First-principles data

oxygen vacancy near the SiO<sub>2</sub>/GaN(1-100) interface, 2-coordinated site (all Si) in amorphous SiO<sub>2</sub>, 3.5 Å away from interface 2; HSE (remark: one site in one model; a metastable level; this method missed its lab check; includes rebonding); mass-weighted structural difference between the equilibrium geometries in charge states +1 and 0: 10.5 amu^½ Å
Al<sub>0.67</sub>Sc<sub>0.33</sub>N in the wurtzite structure with 2.08% of its cations and 2.08% of its nitrogen atoms removed to form compensating vacancies, fully relaxed, single Al<sub>31</sub>Sc<sub>16</sub>N<sub>47</sub> SQS; HSE; κ<sub>⊥</sub> (static, perpendicular to c, fixed strain): 9.32; static dielectric tensor component ε<sub>33</sub> at fixed strain: 13.77